First-principles data

Crystal, System, Functional, Remark, Result
amorphous form of Ga2O3, "O atom (bonded to 3 Ga; 2.07 Å from the defect) at an O vacancy (charge +2; the missing O was bonded to 3 Ga; nearest metals Ga at 1.7 Å, Ga at 2.0 Å, Ga at 2.8 Å, Ga at 3.3 Å and Ga at 3.3 Å)", DFT-r2SCAN, "not checked against measurements; a learned potential made the glass; includes a lasting rearrangement of the glass; without the cell's charged background, about 0.2 eV higher per unit of positive charge; with the core hole its sign may differ", "O 1s binding energy shift without final-state effects, relative to the O average in the defect-free film 0.18 eV; initial-state chemical shift of the O 1s XPS binding energy from the same atom's defect-free value 0.38 eV"
CHOH adsorbed on Ir(111) with an Cl precoverage of 7.8 nm⁻², supercell area of 1.03 nm², r2SCAN+rVV10//rev-vdW-DF2, "the same calculation in rev-vdW-DF2 missed its lab check on clean surfaces; the layer rearranges into a higher form than its reference, and a lower one may exist; the search may have missed a lower arrangement of the layer", E_f [CH4(g)/H2O(g)/H2(g) reference] 1.17 eV; coverage-induced change in adsorption energy from the clean surface (positive if weaker) 0.20 eV